Simulation summary

HSE06 predicts that an O monovacancy close to the am-SiO2/beta-Ga2O3(-201) heterointerface (3.0 Å into the β-Ga2O3 from interface 2, at a site bonded to 4 Ga, Fermi level at the VBM of β-Ga2O3, against O2 molecules) (remark: one site in one model; includes a wider rearrangement of the stack; not converged with the cell's size; not checked against measurements) has an E_f (q = +2) of -1.78 eV.
optB88-vdW//rev-vdW-DF2 predicts that CF3C(O)CC(CF3)O* on Ir(100) (remark: the same calculation in rev-vdW-DF2 missed its lab check) has a formation energy w.r.t. H2O(g) + CH4(g) + HF(g) + H2(g) of 8.09 eV.
optB88-vdW//rev-vdW-DF2 predicts that dmap adsorbed on Ni-terminated δ-Ni2Si(100) (axes b < a < c) precovered with 15.3 Si per nm² (1.05 nm² cell, dmap: 1-dimethylamino-2-propoxide) (remark: the same calculation in rev-vdW-DF2 missed its lab check on clean surfaces) has a formation energy w.r.t. CH4(g) + H2O(g) + NH3(g) + H2(g) of 2.39 eV and a change in adsorption energy relative to the clean surface (positive = weaker binding) of -0.07 eV.
RPBE//rev-vdW-DF2 predicts that CH3CHI(ads) on Ru(0001) with an initial acetylacetonate coverage of 2.5 per nm² (1.59 nm² cell, acac: acetylacetonate) (remark: the same calculation in rev-vdW-DF2 missed its lab check on clean surfaces) has a formation energy E_f with respect to gaseous CH4, HI and H2 of 2.80 eV.
HSE06 gives a vacancy on the Ge site near the interface of SiO2 and relaxed Si0.25Ge0.75 (001) (interface 2, 4.7 Å into the Si0.25Ge0.75, site coordinated by 3 Ge and 1 Si, Fermi level at the valence-band maximum of Si0.25Ge0.75, relative to Ge) (remark: one site in one model; a nearby site is lower; a lower state of another sort isn't counted; includes a wider rearrangement of the stack; the carrier is trapped on other atoms nearby; not checked against measurements) an E_f (q = +1) of 3.58 eV.
HISS predicts that Ga_Al near the Al2O3/Al0.25Ga0.75N(0001) interface (2.8 Å into the amorphous Al2O3 from interface 1, the Ga face, (0001), of Al0.25Ga0.75N against Al2O3, at a site bonded to 6 O, Fermi level at the VBM of Al0.25Ga0.75N, against α-Ga and fcc Al) (remark: one site in one model; a hybrid's energy for a metal is a doubtful reference; not checked against measurements) has an E_f (q = 0) of 3.40 eV.
optB88-vdW//rev-vdW-DF2 gives AlCl3F adsorbed on the Al/Ru termination of RuAl(110) (remark: the same calculation in rev-vdW-DF2 missed its lab check) a formation energy referenced to solid Al and gas-phase HCl, HF and H2 of -6.87 eV.
rev-vdW-DF2 predicts that Ni(CH3C(O)CHC(CH2)O)(acac) adsorbed on Ni/Si-terminated NiSi(010) (axes b < a < c) (acac: acetylacetonate) (remark: this method missed its lab check) has a formation energy referenced to solid Ni and gas-phase CH4, H2O and H2 of 7.32 eV.